Computed values

When ScAlAs2S8 (space group P-4, no. 81) is calculated with LDA (remark: doubtful: the cell and its end members may not have kept one structure), the E_mix (ref. ScAsS4 and AlAsS4, both I-4) is 22.00 meV per atom.

We ran LDA on ScAl3As4S16 (space group I-4, no. 82) (remark: doubtful: the cell and its end members may not have kept one structure) and found that its E_mix (ref. ScAsS4 and AlAsS4, both I-4) is 10.10 meV per atom.